{"compound": "W(CH2) on the (110) surface of tungsten", "method": "RPBE//rev-vdW-DF2", "remark": "the same calculation in rev-vdW-DF2 missed its lab check", "formation energy E_f with respect to solid tungsten and gaseous CH4 and H2 [eV]": 2.14}
{"compound": "Cu", "space_group": "Fm-3m", "system": "(111) cleavage through a layer of substitutional P on Cu sites, 4.52 P per nm² or 1 per 4 primitive cells of the plane, neutral cell, cut between atomic planes 2.06 Å apart", "method": "DFT (r2SCAN)", "rigid decohesion energy at an opening of 0.25 Å [J/m2]": 0.231, "rigid decohesion energy at an opening of 0.45 Å [J/m2]": 0.575, "rigid decohesion energy at an opening of 0.65 Å [J/m2]": 0.929, "rigid decohesion energy at an opening of 0.9 Å [J/m2]": 1.318, "rigid decohesion energy at an opening of 1.4 Å [J/m2]": 1.859, "rigid decohesion energy at an opening of 2.2 Å [J/m2]": 2.255}
{"compound": "a-SiN:H with 20 at.% H (Si44N62H26 model)", "system": "one Kr atom, at one cell's bottleneck, in a ring of 7 Si and 7 N atoms, centred 1.42 Å from the nearest atom of the undisturbed glass, closest contact Kr to H 2.19 Å", "method": "rev-vdW-DF2 on r²SCAN+rVV10 geometries", "remark": "not checked against measurements; the glass is a bond-switching model; bonds of the glass change", "permeation activation energy EP (maximum along the most favorable pathway through the glass, measured from the free gas) [eV]": 4.58, "migration energy Em (deepest site to the peak of the lowest-barrier path across the glass) [eV]": 4.04}
{"compound": "amorphous HfO2 on monolayer WSe2", "system": "Se atom (bonded to 3 W at 2.50 to 2.55 Å; 3.1 Å from the defect's centre; 1.7 Å into the monolayer WSe2 from the interface) at a Se vacancy (charge -1; spin moment 1 μB; 1.6 Å into the monolayer WSe2 from the interface) in a stack", "method": "HSE06 ΔSCF on HSE06+D3(BJ) geometries", "remark": "atoms' shifts narrowly missed their lab check; one small model of the interface; the mean of any spin-split line", "core-level Se 3d binding-energy shift (relative to the mean line inside the monolayer WSe2 without the defect) [eV]": -0.33}
{"compound": "gas-phase dissociative ionization e⁻ + SiCl(OMe) → Si(OMe)⁺ + Cl + 2 e⁻", "method": "PBE0-D3(BJ)//ωB97X-D3(BJ)", "remark": "not checked against measurements", "thermochemical threshold at 0 K [eV]": 10.95}
{"compound": "2×1-reconstructed Si0.5Ge0.5(100) surface, one H per dimer atom", "system": "etch step (*Ge)2(*SiH)GeH + HF(g) + HF(g) → (*Ge)2(*SiH)GeF + HF(g) + H2(g) (HF replacing H, with a second HF as the proton's relay), 1.22 nm² cell", "method": "ωB97M-V//r²SCAN+rVV10", "remark": "not checked against measurements; one random arrangement of the alloy", "total binding energy of the two co-adsorbed molecules before reaction (negative if bound) [eV]": -0.52, "energy of reaction between the separated reactants and the separated products [eV]": -0.27, "energy change from the separated reactants to the products as adsorbed, desorption not included [eV]": -0.81, "E_des,total (both gaseous products) [eV]": 0.54}
{"compound": "reactant complex of the gas-phase insertion MoH2Cp2 + SiCl2 → MoH(SiHCl2)Cp2", "system": "singlet", "method": "ωB97X-D3(BJ)", "entropy change from the isolated reactants at 298 K and 1 bar [J/(mol K)]": -164.2, "net charge of the first reactant fragment from Hirshfeld population analysis [e]": 0.36}
{"compound": "MgAl2O4 spinel", "space_group": "Fd-3m", "system": "Fe on Al's site", "method": "r²SCAN with HSE06 band edges", "remark": "less sure for a partly filled d or f shell; the host's gap may be too narrow; this method missed its lab check", "trap level Et − Ev (2+/+) [eV]": 0.99, "trap depth Ec − Et (2+/+) [eV]": 6.19, "trap level Et − Ev (+/0) [eV]": 2.17, "trap depth Ec − Et (+/0) [eV]": 5.01, "trap level Et − Ev (0/-) [eV]": 4.62, "trap depth Ec − Et (0/-) [eV]": 2.57}
{"compound": "bare AlN (10-10) substrate", "system": "surface Al atom (bonded to 3 N, and to F of the adsorbate; 0.1 Å above the adsorbate-free surface's top heavy atom; Al-N 1.88 to 1.92 Å, Al-adsorbate F 1.68 Å; one of 2 alike) beside reacted SF6 (split into F3S (on N) and 3 × F (on Al)), coverage 1.08 per nm²", "method": "r²SCAN ΔSCF on r²SCAN+rVV10 geometries", "remark": "its lab check passed, but had no case like this; other products may be lower", "EB(Al 2p3/2) − EB(substrate Al 2p3/2) [eV]": 0.85, "initial-state contribution to the Al 2p3/2 core-level shift relative to the substrate peak [eV]": 0.40, "final-state component of the Al 2p3/2 CLS (referenced to the substrate line) [eV]": 0.45}
{"compound": "dimerized Si(100) (2×1) with a single Cl chemisorbed on every dimer atom", "system": "recoil ejection of Cl from the surface, kick along the outward normal to the Cl atom, which has 1 Cl-Si bond to the surface and is outermost, 1.18 nm² cell at 0 K", "method": "r²SCAN molecular dynamics", "remark": "this method missed its lab check on differences between elements' cohesive energies", "recoil energy threshold [eV]": 5.02, "threshold recoil energy divided by the unrelaxed removal energy": 1.24}
{"compound": "monoclinic ZrO2", "space_group": "P21/c", "system": "C on O's site next to a vacancy of O, in the lowest form on its migration path", "method": "DFT (r2SCAN)", "remark": "not checked against measurements", "defect relaxation volume for q = 0 [Å³]": 5.9}
{"compound": "amorphous indium gallium zinc oxide with an atomic ratio of In:Ga:Zn = 2:2:1", "system": "Ga atom (bonded to 4 O at 1.80 to 1.89 Å) (the higher in coupling of 2 such), defect-free, quenched sample 2", "method": "r²SCAN with semicore states", "remark": "such values missed their lab check; a learned potential made the glass", "quadrupole interaction constant C_Q of the ⁷¹Ga nucleus [MHz]": -20.7}
{"compound": "ZrAl", "space_group": "Cmcm", "system": "Al monovacancy", "method": "DFT (r2SCAN)", "remark": "this method missed its lab check on diffusion in compounds; uses lower magnetic states in which it wasn't relaxed", "effective E_f of the defect in stoichiometric material at 300 °C [eV]": 2.17}
{"compound": "ZrF4 bulk", "space_group": "C2/c", "system": "etch reaction ZrF4(s) + CH4(g) → ZrF3(CH3)(g) + HF(g)", "method": "rev-vdW-DF2//r²SCAN+rVV10", "remark": "only r2SCAN+rVV10 has a lab check's verdict", "overall ΔE per removed atom [eV]": 4.22}
{"compound": "bare Ru(0001)", "system": "reaction [C2H5S]* + Ru(tmm)(CO)3 → [C2H5S]Ru(tmm)(CO)2* + CO (Ru(tmm)(CO)3 = tricarbonyl(trimethylenemethane)ruthenium) at a full inhibitor layer of ethanethiol (bound by EtSH → C2H5S* + ½ H2; 6.3 per nm²), less one molecule per cell,, 1.57 nm² cell, gas at 10 Pa", "method": "transition-state theory on optB88-vdW//r²SCAN+rVV10", "remark": "not checked against measurements; from a constrained structure, not a true saddle; other bonds change too; the top may be a constrained point on the way into the layer; with estimated vibrations", "decadic logarithm of the rate coefficient in s⁻¹ for reaction out of the adsorbed state at 250 °C": -14.3}
{"compound": "random bcc W0.75V0.25 alloy", "method": "DFT (r2SCAN)", "average Bader atomic charge of W [e]": -0.25, "average Bader atomic charge of V [e]": 0.74}
{"compound": "SnClBr + Br⁻ channel of DEA to gaseous SnClBr2", "method": "CCSD(T)//ωB97X-D3(BJ)", "remark": "not checked against measurements", "thermochemical threshold at 0 K [eV]": -1.95}
{"compound": "a-SiO2 with an OH site density of 4.1 sites/nm²", "system": "reaction O-[C4H12NSi]* + Mo(NtBu)2(NMe2)2 → O-Mo(NtBu)2(NMe2)* + [C4H12NSi]NMe2 (Mo(NtBu)2(NMe2)2 = bis(tert-butylimido)bis(dimethylamido)molybdenum) at a full inhibitor layer of bis(dimethylamino)dimethylsilane (bound by SiMe2(NMe2)2 + H* → SiC4H12N* + C2H7N; 2.1 per nm²), 1.45 nm² cell, gas at 10 Pa", "method": "transition-state theory on rev-vdW-DF2//r²SCAN+rVV10", "remark": "not checked against measurements; from a constrained structure, not a true saddle; one patch of a glass that a learned potential made; the slab has a lower form; with estimated vibrations", "decadic logarithm of the rate coefficient in s⁻¹ for reaction out of the adsorbed state at 250 °C": -13.8}
{"compound": "an isolated pair of neutral Co and Sn atoms", "system": "lowest electronic state found, spin-unrestricted", "method": "scalar-relativistic r²SCAN", "spin-squared expectation value ⟨S²⟩ at 2.2 Å": 1.70}
{"compound": "aqueous conversion of [Ti(C6H5O)(OH)3(H2O)] (distorted trigonal bipyramidal, singlet, ligand bound by 1 phenolic O) to [Ti(C6H5O)(OH)3] (tetrahedral, singlet, ligand bound by 1 phenolic O)", "system": "balanced by liquid water; ligand, in any protonation state: phenolate", "method": "ωB97M-V/SMD//B3LYP-D4 with no outer waters", "remark": "not checked against measurements", "ΔG° at 25 °C [kJ mol⁻¹]": -4.7}
{"compound": "amorphous indium gallium zinc oxide with an atomic ratio of In:Ga:Zn = 2:3:1", "system": "O atom (bonded to 1 In and 2 Ga at 1.84 to 2.27 Å), defect-free, quenched sample 1", "method": "r²SCAN with semicore states", "remark": "such values missed their lab check; a learned potential made the glass", "C_Q(¹⁷O) [MHz]": 4.31}
{"compound": "Sn-O bond breaking by F⁻(aq) in SnO2 modeled as a Sn(OH)3-OSn(OH)3 cluster", "system": "1 further explicit water, etchant at 1 mol/L, a path on which the metal first binds the new group", "method": "PBE0-D3(BJ)/SMD//B3LYP-D4", "remark": "this method missed its lab check; the metal has fewer neighbors than in many solids, so may react far more easily than its film; the metal may hold too few waters; with so few waters the separated reactants lie too high, so the etchant seems too reactive; ωB97M-V's barriers on metals are below measured ones; forms with a further bridge, which can be much lower, were left out", "activation free energy at 25 °C (largest rise from the reactants or any earlier minimum) [kJ mol⁻¹]": 61.3, "lg(k/s⁻¹) per bond from Eyring theory at 25 °C and c(etchant) = 1 mol/L": 2.0}
{"compound": "anti-aligned van der Waals bilayer of SnSe2 with an AbC bottom layer and a CbA top layer", "system": "at +4% biaxial strain, sites lettered from the bottom, anions in capitals", "method": "rev-vdW-DF2", "remark": "not checked against measurements; sensitive to the choice of valence shells", "relative stacking energy (AbC AcB set to zero) [meV per unit cell]": 148.89, "van der Waals gap (distance between facing atomic planes) [angstrom]": 3.829}
{"compound": "gas-phase reaction TiCpH(NMe2)2 → TiCp(NMe2) + HNMe2", "method": "ωB97M(2)//PBE0-D3(BJ)", "remark": "not checked against measurements", "reaction enthalpy change, ΔH_rxn (298 K) [kJ mol⁻¹]": 210.7}